Computed values

Formula & Space group & System & Method & Remark & Result \\
\hline
bare Mo(110) & - & surface Mo atom (bonded to 10 Mo, and to C and Hf of the adsorbate; 0.1 Å above the adsorbate-free surface's top heavy atom) beside intact adsorbed Hf(MeCp)2Me(OMe), coverage 0.65 per nm² & r²SCAN on r²SCAN+rVV10 geometries & partly dissociated, with a bond stretched by over 18%; at best metastable, as a reacted form is lower & Bader effective charge of molybdenum in the ground state 0.03 e; q$_{Bader}$(Mo) with the core hole (hole charge included) -0.43 e \\
aluminum nitride & - & Pd$_{\mathrm{Al}}$, charge 0, spin 3/2, about C3v symmetry, nucleus: Pd with 4 N at 2.08 to 2.10 Å, part of the defect and with the most spin & DD-PBE0 on HSE06 geometries & - & site spin magnetisation (Voronoi-cell integration) 1.422 electrons \\
magnesium oxide & - & Rh$_{\mathrm{Mg}}$, overall spin moment 1 μB when the defect charge is +2, 0 μB when it is +1 & HISS + one-dimensional multiphonon theory with HSE06 coupling & the carrier changes its orbital on the way; from an extrapolated curve; other routes probably dominate; such values missed their lab check badly, and real capture can be far faster & direct multiphonon-emission cross section for valence-band hole capture at 300 K, q = +1 4.9e-22 cm² \\
(110)-oriented aluminum with 13.3 × 10¹⁴ fluorine atoms/cm² added to its bare surface & - & recoil ejection of AlF from the surface, AlF with its shared ligands kicked outward normal to the surface, its Al bonded to 1 surface Al and 5 surface F atoms, its F atoms making 1 bonds to surface Al, Al 2.37 Å under the uppermost atom, 0.90 nm², 0 K, one run at 12.36 eV recoil & r²SCAN molecular dynamics & - & potential energy gained by the system at time 103 fs 7.63 eV; potential energy gained by the system at time 129.15 fs 8.21 eV \\
amorphous indium gallium zinc oxide with an atomic ratio of In:Ga:Zn = 1:1:4 & - & O atom (bonded to 4 Zn at 1.93 to 2.01 Å), pristine structure from quench run 5 & LAK on r²SCAN geometries & such values missed their lab check; a learned potential made the glass & NQCC C_Q for ¹⁷O 2.73 MHz \\
the aqueous equilibrium [WO3(H3SiO4)]⁻ + H4SiO4 ⇌ [WO2(H3SiO4)2(OH)]⁻ & - & ligand, in any protonation state: silicate & LC-ωPBE-D3(BJ)/SMD//B3LYP-D4 with no outer waters & not checked against measurements, and ωB97M-V/SMD's mean absolute error on binding constants is 9.3 log units & log K value for the reaction at 25 °C 0.0 \\
In_Hf near the a-HfO$_2$/a-InGa$_3$Zn$_2$O$_8$ interface & - & d = 0.4 Å from interface 1 into a-HfO$_2$, local coordination 6 × O & HSE06 hybrid DFT & one site in one model; a metastable level; involves a charge at which the stack's own anions bond to each other; not converged with the cell's size; this method missed its lab check & (+1/0) charge transition level above the a-InGa$_3$Zn$_2$O$_8$ VBM 2.27 eV; (+1/0) charge transition level below the CBM of amorphous InGa$_3$Zn$_2$O$_8$ 0.59 eV; (+1/0) charge transition level above the a-HfO$_2$ VBM 1.71 eV; (+1/0) charge transition level below the CBM of amorphous HfO$_2$ 3.85 eV \\
β-Ga$_2$O$_3$ (010) surface without adsorbates & - & O atom (in ClMoO2; bonded to Mo, and to Ga of the surface) of reacted MoO2Cl2 (split into ClMoO2 (on Ga and O) and Cl (on Ga)), areal coverage of 0.73 per square nanometer & r²SCAN+rVV10 & the surface is metastable, as it has a lower form; other products may be lower & internuclear distance of the oxygen-molybdenum bond 1.76 Å; O–Ga bond length to the surface 1.90 Å; height along the surface normal, measured from the adsorbate-free slab's topmost heavy atom 1.5 Å \\
CuAl2 & I4/mcm & Mn-Mn pair (Mn on Cu's site), θ phase structure, 96-site supercell, 2.33 Å apart, on lattice sites 2.40 Å apart, sharing 4 host neighbours, antiparallel moments & r2SCAN meta-GGA & the functionals find different magnetic states & μ(Mn) 2.58 Bohr magnetons \\
OH-terminated α-cristobalite SiO$_2$(101) with 4.9 OH nm⁻² as single silanols & - & reaction O-H* + O-AlMe(OiPr)* → (O)2Al(OiPr)* + CH4 (later ligand exchange; following O-H* + AlMe2(OiPr) → O-AlMe(OiPr)* + CH4; the grafted Al is bonded to one O and one OH of the surface), simulation box cross-sectional area: 1.63 nm2 & RPBE//r²SCAN+rVV10 & not checked against measurements & reaction energy to the separated products -0.82 eV; reaction energy to the adsorbed products, before desorption -0.76 eV; desorption energy of the gas-phase product -0.06 eV \\
Os adatom on Au(111) & - & - & transition-state theory on RPBE with r²SCAN+rVV10's prefactor & the same calculation in r2SCAN+rVV10 missed its lab check on barriers; only a scale, as the barrier is under 3 kT & k$_{hop}$ per path along the easiest direction (T = 100 °C) 1.2e+11 s⁻¹; k$_{hop}$ per path along the easiest direction (T = 250 °C) 2.8e+11 s⁻¹; k$_{hop}$ per path along the easiest direction (T = 400 °C) 4.4e+11 s⁻¹ \\
transition state for the gas-phase silylation reaction VOCl$_3$ + Si$_2$Cl$_6$ → VO(SiCl$_3$)Cl$_2$ + SiCl$_4$ & - & singlet pathway & ωB97X-D3(BJ) & - & breaking V–Cl bond length 2.42 Å; Mayer bond order for the V-Cl bond being cleaved 0.62; silicon–silicon separation in the breaking bond 2.73 Å; Si-Si Mayer bond order (breaking bond) 0.38; incipient V–Si bond distance 2.77 Å; MBO(V···Si) for the bond being formed 0.45 \\
pseudomorphic Si$_{0.5}$Ge$_{0.5}$/Si(001) & - & Si atom (bonded to 2 Si at 2.36 to 2.49 Å and 1 Ge at 2.40 Å; 2.0 Å from the defect's centre; 2.1 Å into the Si0.5Ge0.5 from the interface) at a Ge vacancy (charge 0; 3.5 Å into the Si0.5Ge0.5 from the interface) in a stack & PBEsol ΔSCF on HSE06 geometries & atoms' shifts narrowly missed their lab check; one small model of the interface; the frozen core made Si's shifts 12% too large in test molecules & E$_B$(Si 2p, with defect) − E$_B$(Si 2p, same atom without defect) -0.05 eV; initial-state contribution to the Si 2p core-level shift relative to the same atom without the defect 0.34 eV; final-state term of ΔE$_B$(Si 2p) relative to the same atom in the defect-free model -0.39 eV \\
the aqueous cleavage of the Ge-Ge bond of Ge(GeH3)(OH)2-GeH3 (a cluster model of germanium) by HF & - & 1 further explicit water, etchant at 1 mol/L, direct path with no adduct & LC-ωPBE-D3(BJ)/SMD//B3LYP-D4 & this method missed its lab check & Gibbs free energy of the reactant complex relative to the separated reactants at 25 °C 17.5 kJ mol⁻¹; ΔG‡ relative to separated reactants at 25 °C (TS1: Ge–F forming, Ge–Ge breaking, H transfer) 197.9 kJ mol⁻¹; ΔG of the intermediate vs. separated reactants (bond broken, new group bound to the center, 25 °C) 163.4 kJ mol⁻¹; Gibbs free energy of the second transition state (H transfer) relative to the separated reactants at 25 °C 164.2 kJ mol⁻¹; Gibbs free energy of the product complex relative to the separated reactants at 25 °C -8.7 kJ mol⁻¹ \\
reaction Ti(N(CH3)2)3(Cp)* + H* → Ti(N(CH3)2)3* + CpH* on Si/Ti-terminated C54-TiSi2(131) (axes a < b < c) & - & - & rev-vdW-DF2 & this method missed its lab check; an adsorbate's ring lies on the surface, and has nearly left its metal; only an estimate, as no saddle converged & energy barrier measured from the isolated adsorbed reactants 0.36 eV \\
β-Si$_3$N$_4$ (0001) surface without adsorbates & - & Si atom (bonded to 4 C) of intact adsorbed SiMe4, areal coverage of 0.67 per square nanometer & r²SCAN on r²SCAN+rVV10 geometries & the surface is metastable, as it has a lower form; at best metastable, as a reacted form is lower & Bader effective charge of silicon in the ground state 2.77 e; q$_{Bader}$(Si) with the core hole (hole charge included) 1.77 e; core-hole-induced increase in the adsorbate's Bader electron count (overestimates CT) 0.17 \\
3C-SiC & F-43m & Zn on Si's site, net spin 1 μB at charge -1 and 0 μB at charge -2 & DD-r²SCAN & such barriers missed their lab check, and real ones can be far lower & ΔE$_b$ for electron capture, q = -1 (classical, from potential energy curves along the configuration coordinate) 0.22 eV; nonradiative electron capture barrier in the Marcus approximation, charge state -1 before capture 0.32 eV; ΔE$_b$ for h⁺ capture (Marcus), initial charge state -2 0.77 eV \\
O vacancy with added S near the interface of monoclinic HfO$_2$(001) on amorphous SiO$_2$ & - & z = 0.2 Å into m-HfO$_2$, with z = 0 at interface 1 & HSE06 hybrid DFT & one site in one model; the defect moves or rebonds away from this site; not checked against measurements & passivation reaction energy (negative if exothermic) exchanging atoms with orthorhombic S8 (Fermi level at mid-gap of monoclinic HfO2) 1.31 eV; passivation reaction energy (negative if exothermic) from H2S, releasing H2 (Fermi level at mid-gap of monoclinic HfO2) 1.74 eV \\
amorphous gallium zinc oxide with an atomic Ga:Zn ratio of 1:1 & - & O atom (neighbours Ga at 1.83 Å (which has 4 O), Zn at 1.89 Å (4 O), Zn at 1.90 Å (4 O)), pristine, quenched model 3, 1 eV broadening, energies calibrated against the measured ZnO peak & LAK with a full core hole on r²SCAN geometries & such values missed their lab check; a learned potential made the glass & oxygen K-edge XAS onset (0.25 Mb cross-section threshold) 532.22 eV; center of gravity of the O K-edge absorption from 528 to 548 eV 538.56 eV; O K-edge XAS peak position (1st of 2 peaks) 535.7 eV; absorption peak position E$_{peak}$ at the O K edge (peak 2 of 2) 542.0 eV \\
monoclinic HfO2 & P21/c & Ba on Hf's site next to F on O's site, on the O site with 3 Hf neighbours at a mean 2.08 Å, net spin 1 μB at charge +2 and 0 μB at charge +1 & r2SCAN meta-GGA & one charge would lose its carrier to a band; the host also self-traps holes; such energies were too low in their lab check & vertical photoionization energy for hole emission from charge state +2 1.11 eV \\
titanium carbide & Fm-3m, no. 225 & F bound to the C vacancy, nearest neighbors of F: 6 Ti & r2SCAN meta-GGA & - & lowest of the three local vibrational mode energies of F (host atoms fixed) 37 meV; second-lowest of the three local vibrational mode energies of F (host atoms fixed) 37 meV; highest vibrational mode energy ħω of F (host atoms fixed) 37 meV \\
amorphous In-Zn oxide (In:Zn = 1:5) & - & Zn atom (bonded to 5 O; 2.56 Å from the defect) at interstitial H (charge +1; as a hydroxyl; nearest metals Zn at 2.2 Å, Zn at 2.4 Å, Zn at 2.5 Å, Zn at 2.6 Å and Zn at 3.0 Å) & HSE06 on r²SCAN geometries & such values missed their lab check; a learned potential made the glass; includes a lasting rearrangement of the glass & C_Q(⁶⁷Zn) 9.1 MHz \\
SiO$_2$ on InGaZnO$_4$ (both amorphous, model 2) & - & O vacancy with added 2 Cl (charge 0; 1.9 Å into the amorphous InGaZnO4 from the interface; nearest its centre are Cl at 1.4 Å, Zn at 1.7 Å and Zn at 2.1 Å) in a stack & PBEsol on HSE06 geometries & atoms' shifts narrowly missed their lab check; one small model of the interface; includes a wider rearrangement of the stack & initial-state Zn 2p BE with the defect minus that without it, for one atom 1.7 Å from the defect center 0.58 eV; initial-state Zn 2p BE with the defect minus that without it, for one atom 2.1 Å from the defect center 0.60 eV; initial-state O 1s BE with the defect minus that without it, for one atom 2.5 Å from the defect center 0.18 eV; defect-induced chemical shift of the oxygen 1s binding energy (initial state, one atom, 3rd highest value among 3 environments at 2.9 Å from the defect centre) -0.55 eV; ground-state (initial-state) O 1s binding-energy shift due to the defect, averaged over 2 atoms 2.9 Å from the defect's centre, 2nd highest in value of the 3 sorts at that distance -0.09 eV; initial-state contribution to the defect-induced O 1s binding-energy shift ΔE$_B$ of an individual atom 2.9 Å from the defect center (algebraically largest of 3 distinct shifts at that distance) 0.07 eV \\
uncoated hexagonal La$_2$O$_3$ (0001) & - & ordered monolayer of the amine C8H19N (R-NH2 → RNH2*, R = octyl) & optB88-vdW on rev-vdW-DF2 geometries & this kind of calculation missed its lab check & surface density that minimises the energy per adsorbed molecule (2.99, 3.74 and 4.99 compared) 3.74 molecules/nm² \\
antipolar orthorhombic (Pbca) Hf$_{0.5}$Zr$_{0.5}$O$_2$ doped with 3.12 cat.% Ba, charge-compensated by oxygen vacancies on 1.56% of the O sites & - & film constrained in plane to the (111) net of the polar phase, biaxially strained by -3%, own lowest-energy orientation, alloy modeled by one Zr$_{16}$Hf$_{15}$BaO$_{63}$ SQS & GGA-PBEsol & not checked against measurements & pseudocubic short-axis length 4.967 Å; b$_{pc}$ (a$_{pc}$ ≤ b$_{pc}$ ≤ c$_{pc}$) 5.046 Å; longest pseudocubic lattice parameter 5.194 Å \\
trimolybdenum silicide & Pm-3n, no. 223 & B$_{\mathrm{i}}$, a further low-energy site, B surrounded by 5 Mo and 2 Si, offset 1.51 Å from the closest undisplaced Mo position & r2SCAN meta-GGA & not checked against measurements & relative energy E$_{rel}$ with respect to the site most favoured by r2SCAN (B with 1 Si and 4 Mo neighbours, no zero-point correction) 0.08 eV \\
Ru(0001) (clean) & - & band of the rock of CH3 bonded to N (mixed with the antisymmetric N-C stretch of CH3 bonded to N; the 3rd highest in wavenumber of 3 such; 2 modes per cell) at the reacting site before the step NMe2* → MeN=CH2* + H* (earlier: NMe2 is adsorbed alone), computational cell 1.0 nm² in area & r²SCAN+rVV10 & such values missed their lab check in r2SCAN+rVV10 & harmonic wave number of the lowest-energy mode in the band 1039 1/cm; harmonic wavenumber of the highest mode in the band 1063 1/cm \\
amorphous indium zinc oxide with an atomic In:Zn ratio of 1:1 & - & Zn atom (bonded to 4 O at 1.92 to 2.02 Å) (the lower in coupling of 2 such), pristine structure from quench run 7 & r²SCAN with semicore states & such values missed their lab check; a learned potential made the glass & C_Q(⁶⁷Zn) 17.5 MHz \\
OH-Si(111) (every atop Si site bearing one OH) & - & etch step (*Si)3Si(OH) + HF(g) + H2O(g) → (*Si)3SiF + H2O(g) + H2O(g) (HF replacing OH, with H2O as the proton's relay), simulation box with 1.15 nm² in-plane area & HSE06-D3(BJ)//r²SCAN+rVV10 & not checked against measurements & co-adsorption energy of the two reactant molecules (negative if bound) -1.63 eV; ΔE$_{rxn}$ with reactants and products at infinite separation -0.26 eV; reaction energy before product desorption (relative to isolated reactants) -1.38 eV; energy to remove the two co-adsorbed product molecules to the gas phase 1.12 eV \\
amorphous indium gallium zinc oxide with an atomic ratio of In:Ga:Zn = 5:1:6 & - & In atom (neighbours O at 2.04, 2.09, 2.14, 2.16 and 2.29 Å; nearest metal In at 3.07 Å; 2.15 Å from the defect) at an O vacancy (charge +2; the missing O was bonded to 3 In; nearest metals In at 2.1 Å, In at 2.3 Å, In at 2.4 Å, In at 3.0 Å and In at 3.2 Å) & r2SCAN meta-GGA & such values missed their lab check, which had only other elements; a learned potential made the glass & quadrupole coupling constant C_Q of ¹¹⁵In -229 MHz; η$_Q$ 0.70 \\
reaction TiCp2* → Ti(Cp)* + (Cp)* on N/Ti-terminated TiN(100) & - & - & harmonic transition-state theory on r²SCAN+rVV10//rev-vdW-DF2 & the same calculation in rev-vdW-DF2 missed its lab check on barriers; the saddle has no imaginary mode on a rigid slab; DFT didn't follow the whole path & 200 °C forward rate constant, log10(k/s⁻¹) 8.7; 300 °C forward rate constant, log10(k/s⁻¹) 9.6; 400 °C forward rate constant, log10(k/s⁻¹) 10.3; lg(k$_{rev}$/s⁻¹) at 300 °C, site-normalised, unit coverages 9.5 \\
Sb on Pd's site in amorphous Pd80Si20 & - & mean over sites & RPBE on r²SCAN geometries & the same calculation in r2SCAN missed its lab check; a learned potential made the glass; some hops differ from the host atom's; sites were chosen for an easy hop of the host's atom & Q − Q$_{self}$ for the vacancy hop, with Pd as the self-diffusing atom (barrier difference less binding) -0.30 eV \\